Computed values

Cu8P (I4/mmm), (100) surface, 15.1 Å film
functional: PET-MAD-S 1.6 (machine-learned potential)
specific surface energy: 1.62 J/m^2

Zr4RhCo (I422), neutral B interstitial, 24-atom cell
functional: SOGGA
electronic DOS in a window of about ±0.4 eV centered on the Fermi energy: 1.084 states/eV per atom

CoZr2Hf (Cmc2_1, #36)
functional: r2SCAN+rVV10
electronic DOS in a window of about ±0.4 eV centered on the Fermi energy: 1.131 states/eV per atom
mixing energy relative to Zr3Co and Hf3Co in the Cmcm structure: 1.928 meV atom⁻¹

La4GePTe2 (P2/m)
functional: r2SCAN
electronic DOS in a window of about ±0.4 eV centered on the Fermi energy: 0.324 states/eV per atom

Pt2YCa (Fm-3m, #225), Au on the Pt site (Au_Pt), 1 out of 16
functional: r2SCAN
a: 6.942 angstrom
mean distance between the dopant and its 8 nearest neighbours: 3.043 angstrom
change in cell volume per atom: 0.521 %

Cs2UBr6 (Fm-3m)
functional: rMS-RPBEl
remark: doubtful: it includes the strain energy of another functional's geometry
formation energy from the elements: -1.52 eV per atom

(100) BiSr4Te2Br surface (I4/mmm, #139), d_slab = 13.2 Å
functional: HISS+SOC
computed band gap: 1.49 eV

CaP2O4H4 (C2/c, #15), neutral H-site vacancy (V_H) (site 1 of 2), 66-atom supercell
functional: rVV10
net spin magnetization integrated over the cell: 1 μ_B
maximum local spin moment: 0.127 μ_B

In2CuPd5 (Pbam, #55), Ag on the Cu site (Ag_Cu), 1 out of 4
functional: LDA
remark: doubtful: it includes the strain energy of another functional's geometry
substitution energy: 0.05 eV

(11-20) Zn4BeS3Te2 surface (R3m, #160), d_slab = 5.9 Å
functional: r2SCAN
specific surface energy: 0.26 J/m^2

In4Pd5Hf (P4/mmm, #123), neutral Pd-site vacancy (V_Pd) (site 2 of 3), 40-atom cell, chemical potentials of the pure elements
functional: r2SCAN+SOC
remark: doubtful: it includes the strain energy of another functional's geometry
formation energy E_f: 1.60 eV

GeAsSe (C2/m, #12), nanosheet, 5-layer slab
functional: HSE06+D3
cleavage energy: 0.27 J/m^2